Calculated properties

Compound	System	Functional	Remark	Result
In-Ga-Zn oxide (amorphous, 1:3:6 metal atomic ratio)	O atom (bonded to 4 Zn; 2.19 Å from the defect) at an O vacancy with one H 3.6 Å away (charge -1; as H on metal; the missing O was bonded to 4 Zn; the metals nearest to the vacant site are Zn at 1.6 Å, In at 1.6 Å, Zn at 1.9 Å, Zn at 3.3 Å and Zn at 3.5 Å)	r²SCAN	such values missed their lab check; a learned potential made the glass; metals trap two of the electrons, and in HSE06 such forms are almost never as stable as charge +1	C_Q(¹⁷O) 3.95 MHz; electric field gradient asymmetry parameter 0.40
In-Ga-Zn oxide (amorphous, 1:4:1 metal atomic ratio)	O atom (bonded to 3 Ga; 3.44 Å from the defect) at an O vacancy (charge 0; the missing O was bonded to 2 Ga; nearest metals Ga at 1.7 Å, Ga at 1.7 Å, Zn at 2.7 Å, Ga at 2.9 Å and Zn at 3.1 Å)	HSE06 on r2SCAN geometries	such values missed their lab check; a learned potential made the glass	C_Q(¹⁷O) 3.41 MHz
a-In-Ga-O (cation ratio In:Ga = 1:2)	O atom (bonded to 1 In and 2 Ga at 1.83 to 2.20 Å), defect-free quenched configuration #4	r²SCAN	such values missed their lab check; a learned potential made the glass	C_Q(¹⁷O) 4.33 MHz; electric field gradient asymmetry parameter 0.79
a-In-Zn-O (cation ratio In:Zn = 1:5)	O atom (bonded to 1 In and 3 Zn at 1.96 to 2.22 Å), defect-free quenched configuration #6	r²SCAN	such values missed their lab check; a learned potential made the glass	C_Q(¹⁷O) 2.77 MHz; electric field gradient asymmetry parameter 0.35
a-Ga-Zn-O (cation ratio Ga:Zn = 2:1)	O atom (bonded to 2 Ga and 1 Zn; 2.57 Å from the defect) at an O vacancy (charge 0; the missing O was bonded to 2 Ga and 2 Zn; nearest metals Zn at 2.1 Å, Ga at 2.2 Å, Ga at 2.2 Å, Zn at 2.3 Å and Ga at 3.5 Å)	r²SCAN	such values missed their lab check; a learned potential made the glass	C_Q(¹⁷O) 5.34 MHz; electric field gradient asymmetry parameter 0.40
In-Ga-Zn oxide (amorphous, 3:2:1 metal atomic ratio)	O atom (bonded to 2 In and 1 Ga; 3.00 Å from the defect) at an O vacancy holding two H (charge +2; as one H on metal and a hydroxyl; the missing O was bonded to 3 In and 1 Ga; nearest metals In at 2.1 Å, In at 2.2 Å, Ga at 2.4 Å, In at 2.4 Å and Ga at 3.7 Å)	LAK on r2SCAN geometries	such values missed their lab check; a learned potential made the glass	C_Q(¹⁷O) 4.74 MHz
amorphous In-Ga oxide (In:Ga = 1:5)	O atom (bonded to 1 In and 2 Ga; 2.94 Å from the defect) at an O vacancy (charge +2; the missing O was bonded to 1 In and 2 Ga; nearest metals Ga at 2.2 Å, Ga at 2.4 Å, Ga at 2.8 Å, Ga at 2.8 Å and In at 2.9 Å)	r²SCAN	such values missed their lab check; a learned potential made the glass	C_Q(¹⁷O) 7.07 MHz; electric field gradient asymmetry parameter 0.26
underdense amorphous InGaZnO4 of density 4.75 g/cm³	O atom (bonded to 1 In, 1 Ga and 1 Zn; to 2 In, 1 Ga and 1 Zn without the defect; 2.95 Å from the defect) at an O vacancy (charge +2; the missing O was bonded to 1 In, 1 Ga and 2 Zn; nearest metals Zn at 1.9 Å, Ga at 2.2 Å, In at 2.6 Å, Zn at 2.7 Å and Zn at 3.0 Å)	LAK on r2SCAN geometries	such values missed their lab check; a learned potential made the glass; includes a lasting rearrangement of the glass	C_Q(¹⁷O) 3.84 MHz
amorphous In-Zn oxide (In:Zn = 1:2)	O atom (bonded to 1 In and 3 Zn; 3.41 Å from the defect) at an O vacancy holding one H (charge +1; as H on metal; the missing O was bonded to 2 In and 1 Zn; nearest metals Zn at 1.8 Å, In at 2.0 Å, In at 2.3 Å, In at 3.2 Å and Zn at 3.5 Å)	HSE06 on r2SCAN geometries	such values missed their lab check; a learned potential made the glass	C_Q(¹⁷O) 2.36 MHz
am-Ga2O3	O atom (bonded to 3 Ga; 2.96 Å from the defect) at interstitial H (charge -1; as a hydroxyl; nearest metals Ga at 2.5 Å, Ga at 2.6 Å, Ga at 2.9 Å, Ga at 3.2 Å and Ga at 3.2 Å)	r²SCAN	such values missed their lab check; a learned potential made the glass; it may ionize in a larger cell; metals trap two of the electrons	C_Q(¹⁷O) 5.67 MHz; electric field gradient asymmetry parameter 0.37
In-Ga-Zn oxide (amorphous, 4:2:3 metal atomic ratio)	O atom (bonded to 1 In, 1 Ga and 2 Zn; 3.18 Å from the defect) at an O vacancy holding one H (charge -1; as H on metal; the missing O was bonded to 1 In, 1 Ga and 2 Zn; nearest metals Ga at 1.7 Å, Zn at 1.9 Å, Zn at 1.9 Å, In at 2.6 Å and Ga at 3.2 Å)	HSE06 on r2SCAN geometries	such values missed their lab check; a learned potential made the glass; metals trap two of the electrons, and in HSE06 such forms are almost never as stable as charge +1	C_Q(¹⁷O) 3.55 MHz
amorphous In-Ga-Zn oxide (In:Ga:Zn = 1:3:2)	O atom (bonded to 2 Ga and 1 Zn; 3.43 Å from the defect) at an O vacancy (charge +2; the missing O was bonded to 1 In, 1 Ga and 2 Zn; nearest metals Ga at 1.9 Å, Zn at 2.3 Å, Zn at 2.3 Å, In at 2.8 Å and Zn at 3.4 Å)	LAK on r2SCAN geometries	such values missed their lab check; a learned potential made the glass	C_Q(¹⁷O) 3.78 MHz
a-In-Ga-O (cation ratio In:Ga = 3:1)	O atom (bonded to 3 In; to 4 In without the defect; 2.70 Å from the defect) at an O vacancy holding one H (charge +1; as H on metal; the missing O was bonded to 3 In and 1 Ga; nearest metals In at 2.0 Å, In at 2.1 Å, Ga at 2.1 Å, In at 2.7 Å and Ga at 3.7 Å)	HSE06 on r2SCAN geometries	such values missed their lab check; a learned potential made the glass	C_Q(¹⁷O) 7.03 MHz
a-In-Zn-O (cation ratio In:Zn = 5:1)	O atom (bonded to 2 In and 1 Zn; 2.66 Å from the defect) at interstitial H (charge -1; as H on metal; nearest metals In at 1.8 Å, In at 1.9 Å, Zn at 2.2 Å, Zn at 3.5 Å and In at 3.5 Å)	r²SCAN	such values missed their lab check; a learned potential made the glass; usually not the lowest form at this charge	C_Q(¹⁷O) 2.80 MHz; electric field gradient asymmetry parameter 0.54
In-Ga-Zn oxide (amorphous, 2:3:1 metal atomic ratio)	O atom (bonded to 1 In and 2 Ga; 2.46 Å from the defect) at an O vacancy with one H 4.2 Å away (charge -1; as H on metal; the missing O was bonded to 2 In and 2 Ga; the metals nearest to the vacant site are In at 1.6 Å, Zn at 1.8 Å, Ga at 1.9 Å, Ga at 3.1 Å and Ga at 3.6 Å)	r²SCAN	such values missed their lab check; a learned potential made the glass; it may ionize in a larger cell; metals trap two of the electrons, and in HSE06 such forms are almost never as stable as charge +1	C_Q(¹⁷O) 5.48 MHz; electric field gradient asymmetry parameter 0.20
a-In-Zn-O (cation ratio In:Zn = 2:1)	O atom (bonded to 3 In and 1 Zn; 2.81 Å from the defect) at interstitial H (charge -1; as a hydroxyl; nearest metals Zn at 2.4 Å, In at 2.5 Å, Zn at 2.8 Å, Zn at 2.8 Å and Zn at 2.9 Å)	LAK on r2SCAN geometries	such values missed their lab check; a learned potential made the glass; it may ionize in a larger cell; metals trap two of the electrons, and in HSE06 such forms are almost never as stable as charge +1; includes a lasting rearrangement of the glass; the sign means little, as η is near 1	C_Q(¹⁷O) -1.68 MHz
a-Ga-Zn-O (cation ratio Ga:Zn = 5:1)	O atom (bonded to 2 Ga and 1 Zn; 2.38 Å from the defect) at interstitial H (charge -1; as H on metal; nearest metals Ga at 1.6 Å, Ga at 1.6 Å, Ga at 2.9 Å, Ga at 3.0 Å and Ga at 3.3 Å)	r²SCAN	such values missed their lab check; a learned potential made the glass; usually not the lowest form at this charge	C_Q(¹⁷O) 6.51 MHz; electric field gradient asymmetry parameter 0.42
amorphous In-Zn oxide (In:Zn = 1:3)	O atom (bonded to 3 In and 1 Zn; 3.85 Å from the defect) at interstitial H (charge -1; as a hydroxyl; nearest metals Zn at 2.5 Å, In at 2.5 Å, Zn at 2.6 Å, In at 2.7 Å and Zn at 2.7 Å)	r²SCAN	such values missed their lab check; a learned potential made the glass; it may ionize in a larger cell; metals trap two of the electrons, and in HSE06 such forms are almost never as stable as charge +1	C_Q(¹⁷O) -1.69 MHz; electric field gradient asymmetry parameter 0.24
a-In-Ga-O (cation ratio In:Ga = 2:1)	O atom (bonded to 4 In at 2.13 to 2.32 Å) (the lower in coupling of 2 such), defect-free quenched configuration #3	r²SCAN	such values missed their lab check; a learned potential made the glass	C_Q(¹⁷O) 2.11 MHz; electric field gradient asymmetry parameter 0.30
a-In-Ga-O (cation ratio In:Ga = 1:1)	O atom (bonded to 2 In and 1 Ga; 3.14 Å from the defect) at an O vacancy holding two H (charge 0; as two H on metals; the missing O was bonded to 3 In and 1 Ga; nearest metals In at 1.9 Å, In at 2.1 Å, Ga at 2.4 Å, In at 2.5 Å and In at 3.9 Å)	r²SCAN	such values missed their lab check; a learned potential made the glass	C_Q(¹⁷O) 4.83 MHz; electric field gradient asymmetry parameter 0.75
a-In-Zn-O (cation ratio In:Zn = 1:1)	O atom (bonded to 2 In and 1 Zn at 1.92 to 2.11 Å), defect-free quenched configuration #5	HSE06 on r2SCAN geometries	such values missed their lab check; a learned potential made the glass	C_Q(¹⁷O) 3.49 MHz
amorphous In-Ga-Zn oxide (In:Ga:Zn = 10:1:1)	O atom (bonded to 2 In and 1 Zn; 2.65 Å from the defect) at interstitial H (charge -1; as H on metal; nearest metals In at 1.9 Å, In at 2.0 Å, Zn at 2.5 Å, In at 3.0 Å and In at 3.6 Å)	HSE06 on r2SCAN geometries	such values missed their lab check; a learned potential made the glass; usually not the lowest form at this charge	C_Q(¹⁷O) -5.49 MHz
a-Ga-Zn-O (cation ratio Ga:Zn = 1:1)	O atom (bonded to 2 Ga and 2 Zn; to 2 Ga and 1 Zn without the defect; 2.66 Å from the defect) at an O vacancy holding two H (charge 0; as two H on metals; the missing O was bonded to 2 Ga and 1 Zn; nearest metals Ga at 1.8 Å, Ga at 2.1 Å, Zn at 2.1 Å, Ga at 3.5 Å and Zn at 3.7 Å)	HSE06 on r2SCAN geometries	such values missed their lab check; a learned potential made the glass; the sign means little, as η is near 1	C_Q(¹⁷O) 2.84 MHz
In-Ga-Zn oxide (amorphous, 3:1:1 metal atomic ratio)	O atom (bonded to 3 In at 2.08 to 2.13 Å) (the higher in coupling of 2 such), defect-free quenched configuration #8	HSE06 on r2SCAN geometries	such values missed their lab check; a learned potential made the glass	C_Q(¹⁷O) 5.78 MHz
amorphous In2O3	O atom (bonded to 3 In; 3.19 Å from the defect) at an O vacancy with one H 2.8 Å away (charge -1; as H on metal; the missing O was bonded to 4 In; the metals nearest to the vacant site are In at 1.8 Å, In at 2.1 Å, In at 2.1 Å, In at 2.6 Å and In at 3.7 Å)	r²SCAN	such values missed their lab check; a learned potential made the glass; it may ionize in a larger cell; metals trap two of the electrons, and in HSE06 such forms are almost never as stable as charge +1	C_Q(¹⁷O) 5.39 MHz; electric field gradient asymmetry parameter 0.14
amorphous Ga-Zn oxide (Ga:Zn = 1:2)	O atom (bonded to 1 Ga and 3 Zn; 3.25 Å from the defect) at interstitial H (charge +1; as a hydroxyl; nearest metals Zn at 2.3 Å, Zn at 2.5 Å, Ga at 2.6 Å, Zn at 2.8 Å and Ga at 2.9 Å)	r²SCAN	such values missed their lab check; a learned potential made the glass; includes a lasting rearrangement of the glass	C_Q(¹⁷O) 2.55 MHz; electric field gradient asymmetry parameter 0.32
amorphous In-Ga-Zn oxide (In:Ga:Zn = 4:1:1)	O atom (bonded to 2 In and 1 Ga; 3.57 Å from the defect) at an O vacancy (charge +2; the missing O was bonded to 2 In, 1 Ga and 1 Zn; nearest metals Zn at 2.2 Å, Ga at 2.3 Å, In at 2.5 Å, In at 2.5 Å and Ga at 3.2 Å)	r²SCAN	such values missed their lab check; a learned potential made the glass; includes a lasting rearrangement of the glass	C_Q(¹⁷O) 5.32 MHz; electric field gradient asymmetry parameter 0.14
In-Ga-Zn oxide (amorphous, 5:1:6 metal atomic ratio)	O atom (bonded to 4 Zn; 2.63 Å from the defect) at an O vacancy holding one H (charge +1; as H on metal; the missing O was bonded to 2 In and 2 Zn; nearest metals Zn at 1.7 Å, In at 2.0 Å, In at 2.6 Å, Zn at 2.8 Å and Zn at 3.0 Å)	HSE06 on r2SCAN geometries	such values missed their lab check; a learned potential made the glass	C_Q(¹⁷O) -2.40 MHz
a-Ga-Zn-O (cation ratio Ga:Zn = 1:5)	O atom (bonded to 4 Zn; 3.49 Å from the defect) at an O vacancy (charge +2; the missing O was bonded to 4 Zn; nearest metals Zn at 2.1 Å, Zn at 2.4 Å, Zn at 2.6 Å, Zn at 3.0 Å and Ga at 3.2 Å)	HSE06 on r2SCAN geometries	such values missed their lab check; a learned potential made the glass; includes a lasting rearrangement of the glass	C_Q(¹⁷O) 3.14 MHz
In-Ga-Zn oxide (amorphous, 1:2:1 metal atomic ratio)	O atom (bonded to 3 Ga; 2.48 Å from the defect) at an O vacancy holding one H (charge -1; as H on metal; the missing O was bonded to 1 In, 1 Ga and 1 Zn; nearest metals Ga at 1.8 Å, Zn at 2.1 Å, In at 2.6 Å, Zn at 3.0 Å and Ga at 3.2 Å)	HSE06 on r2SCAN geometries	such values missed their lab check; a learned potential made the glass; it may ionize in a larger cell; metals trap two of the electrons, and in HSE06 such forms are almost never as stable as charge +1	C_Q(¹⁷O) 6.05 MHz